At the RPBE//r²SCAN+rVV10 level, (1,3-cyclohexadiene)(p-cymene)ruthenium adsorbed on clean C54-TiSi₂(001) surface (1.57 nm² supercell) (remark: not checked against measurements; the adsorbed molecule has a nearly broken bond; the slab has a lower form) shows a molecular adsorption energy (negative if bound) of -0.27 eV.
According to r2SCAN, an O atom (bonded to 3 In; 3.09 Å from the defect) at an O vacancy holding one H (charge +1; as H on metal; the missing O was bonded to 1 In and 2 Ga; nearest metals Ga at 1.7 Å, In at 2.2 Å, Ga at 2.4 Å, Ga at 2.7 Å and Ga at 3.5 Å) in amorphous In-Ga oxide (In:Ga = 3:1) (remark: not checked against measurements; a learned potential made the glass; without the cell's charged background, about 0.2 eV higher per unit of positive charge; with the core hole its sign may differ) has an O 1s XPS binding energy shift (initial-state approximation) referenced to the mean of all O sites in the defect-free film of -0.20 eV and an initial-state O 1s core-level shift (CLS) from the same atom's binding energy in the pristine structure of 0.21 eV.
According to LAK + Boltzmann transport, annealed hcp Ru(101̄0) surface with 16.3 randomly deposited O atoms per nm² (mean of 2 samples, cut with its top layer 0.78 Å above the next, 92 Å² surface cell) (remark: the same calculation in r2SCAN missed its lab check) has a diffuse scattering fraction 1 - p (0 for specular scattering) of 0.777, a surface-scattering contribution to the resistivity–thickness product per surface, thick-film limit, averaged over current directions of 5.26 μΩ cm nm, an excess resistivity × film thickness per surface, thick-film limit, for current flow along [12̄10] of 7.04 μΩ cm nm and an excess resistivity × film thickness per surface, thick-film limit, for current flow along [0001] of 3.47 μΩ cm nm.
According to RPA@PBEsol//r²SCAN+rVV10, H2O adsorbed on amorphous SiO2 with 4.1 Si-CH3 per nm² (coverage 0.69 per nm², intact) (remark: not checked against measurements; one small patch, and a learned potential made the glass) has a ΔE_ads (negative means binding) of -0.30 eV.
According to PBEsol on rescaled r²SCAN geometries, a freestanding 1.06-nm-thick (110)-oriented thin film of cubic IrAl (space group Pm3̄m, #221) (5-atomic-layer slab, ordered O adsorption on the top side at a coverage of 7.9 × 10¹⁴ atoms/cm²) (remark: this method missed its lab check on elements' work functions) has a WF (avg. of top and bottom faces) of 5.48 eV.
At the PW6B95-D3(BJ)//ωB97X-D3(BJ) level, the gas-phase proton-transfer reaction B(CH₃)₃ + HCOOH → B(CH₃)₂(OCHO) + CH₄ shows a heat of reaction ΔH at 298 K of -113.7 kJ mol⁻¹.
According to RPBE on rescaled r²SCAN geometries, a freestanding 1.15-nm-thick (111)-oriented thin film of cubic aluminium (space group Fm3̄m, #225) (5-atomic-layer slab, ordered F adsorption on the top side at a coverage of 7.3 × 10¹⁴ atoms/cm², conduction along [12̄1] at 300 K) (remark: not checked against measurements) has a ballistic conductance per unit width of 17.1 G₀/nm, a Sharvin conductance per unit area of 1.13 ×10¹⁵ S/m², a ballistic conductance per unit area relative to bulk of 0.764, a relative conductivity σ/σ_bulk (constant-τ approximation, same τ for both) of 0.562 and a ballistic conductance relative to the clean film along the same crystal direction of 0.822.
According to harmonic transition-state theory on rev-vdW-DF2, the surface reaction MoO(OH)_ads + H_ads → MoO_ads + H₂O_ads on Si-terminated tetragonal MoSi₂(112) (remark: this method missed its lab check on barriers; the saddle is only one stage's, and another may be higher; DFT didn't follow the whole path) has a log10 k_fwd (s⁻¹ per site, unit coverages) at 200 °C of -3.0, a log10 k_fwd (s⁻¹ per site, unit coverages) at 300 °C of -0.3, a log10 k_fwd (s⁻¹ per site, unit coverages) at 400 °C of 1.6 and a log10 of the reverse rate coefficient in s⁻¹ per surface site at 300 °C, for unit coverages of the reacting species of 10.0.
According to RPBE//rev-vdW-DF2, CHCCHCHC dissociation into CCHCHC and CH on the Al-terminated (110) surface of γ-TiAl (remark: not checked against measurements) has a reaction energy relative to isolated adsorbed species, without coadsorbate interactions of -0.43 eV.
At the TASK on r²SCAN geometries level, Ge (Fd-3m) with C on 0.463% of the Ge sites (2.0×10²⁰ cm⁻³) (periodic array of neutral dopants, at the undoped r2SCAN lattice, no spin-orbit coupling, conduction band edge taken at L) (remark: not checked against measurements) shows a doping-induced shift of the lowest level of the split conduction band edge of -0.143 eV, an unfolded spectral weight of the lowest component of the split conduction band minimum of 21 %, a conduction band edge shift ΔEc on doping (second-lowest split level) of -0.011 eV and a fraction of conduction-band-edge spectral weight in the second lowest of the split levels of 74 %.
At the transition-state theory on optB88-vdW//r²SCAN+rVV10 level, the reaction Mo(NtBu)2(NMe2)2 → Mo(NtBu)2(NMe2)* + NMe2* (Mo(NtBu)2(NMe2)2 = bis(tert-butylimido)bis(dimethylamido)molybdenum) at a full inhibitor layer of aniline (bound by aniline → C6H6N* + ½ H2; 2.0 per nm²) on pristine W(110) (cell footprint 1.48 nm², gas pressure set to 10 Pa) (remark: not checked against measurements; an unconfirmed saddle; the product can fall back, so it assumes a further step that takes 1 s; with estimated vibrations) shows a log10 of the net rate per site in s⁻¹ at 150 °C, ignoring competing reactions of -16.7, a log10 of the net rate per site in s⁻¹ at 250 °C, ignoring competing reactions of -17.3 and a log10 of the net rate per site in s⁻¹ at 350 °C, ignoring competing reactions of -17.6.
At the HSE06 (partly with r²SCAN force constants) + T-matrix level, Zn(Si) in c-elemental silicon (neutral defect with 2 unpaired electrons) (remark: not checked against measurements; leaves out scattering by the defect's spin or reorientation; rough, as its electronic state depends on the k-points) shows a resonance frequency for phonon scattering of 2.7 THz.
According to harmonic transition-state theory on rev-vdW-DF2, the reaction N2H4* + F* → NH2NH* + HF* on Mo(110) precovered with 10.7 F per nm² (1.12 nm² cell) (remark: this method missed its lab check on clean surfaces' barriers; the layer rearranges into a higher form than its reference, and a lower one may exist; the layer has a lower arrangement that the search missed) has a log10 k_fwd (s⁻¹ per site, unit coverages) at 200 °C of 0.3, a log10 k_fwd (s⁻¹ per site, unit coverages) at 300 °C of 2.5 and a log10 k_fwd (s⁻¹ per site, unit coverages) at 400 °C of 4.0.
At the HSE06 on r²SCAN+rVV10 geometries level, wurtzite Al₀.₆₆₇Ga₀.₃₃₃N, 180° domain wall, (101̄0) wall plane (zigzag inversion domain boundary (IDB*), single random configuration of 216 sites) (remark: not checked against measurements) shows a domain-wall energy of 278 mJ/m² and a mean barrier for sideways motion of the flat domain wall by one step of 583 mJ/m².
According to r²SCAN ΔSCF, a Pt atom (bonded to 1 O at 2.17 Å and 8 Pt at 2.63 to 2.93 Å; in the electrode's outer plane) in a stack of Pt(111)/a-SiO₂/Pt(111) (remark: atoms' shifts narrowly missed their lab check; one small model of the interface; the stack has a lower, rebuilt form) has a relative Pt 4f binding energy (mean line inside the electrode set to zero) of 0.04 eV.
At the scalar-relativistic ωB97M-V level, an isolated neutral As–As atom pair (zero of energy at infinitely separated atoms, lowest electronic state obtained) (remark: not checked against measurements) shows a pair potential V(r) at r = 0.6 Å of 975.1 eV, a pair potential V(r) at r = 0.7 Å of 556.2 eV, a pair potential V(r) at r = 0.8 Å of 315.2 eV, a pair potential V(r) at r = 0.9 Å of 187.5 eV, a pair potential V(r) at r = 1 Å of 116.0 eV and a pair potential V(r) at r = 1.1 Å of 73.35 eV.